Calculated properties

hydroxylated α-Al2O3(0001) with 15.3 bridging OH per nm², one impact of a neutral 25 eV Ar atom, incidence along the normal, impact parameter b = 1.63 Å to H at height 0.8 Å above the top and b = 1.67 Å to H at height 0.8 Å above the top, aimed 0.1 Å from the highest Al atom, slab at 0 K, at maximum projectile force; r2SCAN molecular dynamics (remark: one trajectory, not a mean); net force on the projectile 30.2 eV/Å; distance between the projectile and the nearest Al atom 1.64 Å; height of the topmost host atom minus that of the projectile -0.60 Å
SiO2(101) (α-cristobalite, 4.9 single silanols/nm²), band of the bend of OH bonded to Si (mixed with the Si-O stretch of O bonded to B and Si; Si-O stretch of OH bonded to Si; 2 modes per cell) at the reacting site after the step O-H* + BCl3 → O-BCl2* + HCl, in-plane cell area of 1.6 nm²; DFT (PBEsol) (remark: such values missed their lab check in r2SCAN+rVV10; the product may have lower forms); harmonic band position averaged over modes with intensities as weights 863 cm⁻¹
interstitial O near the interface of HfO2 on Ge(001), 0.5 Å into the Ge from interface 1, the upper (001) face of Ge against HfO2, bonded to 2 Ge at charge +2, bonded to 1 Ge + 1 Hf at charge -2; TASK (remark: one site in one model; one charge is only metastable; includes a wider rearrangement of the stack; not converged with the cell's size; the same calculation in HSE06 missed its lab check); Fermi energy relative to the Ge VBM at which charge states +1 and 0 are equally stable -0.10 eV
additional H atom in a-Ti42C17N41, in one cell, at the most stable site, with nearby atoms C 1.10, C 2.15, Ti 2.34 Å away; DFT (r2SCAN) (remark: a learned potential made the glass); partial charge on hydrogen from Bader analysis 0.04 e; partial atomic volume Ω_H (rough estimate) -0.6 Å3; maximum host-atom displacement d_max (found for carbon) 0.30 Å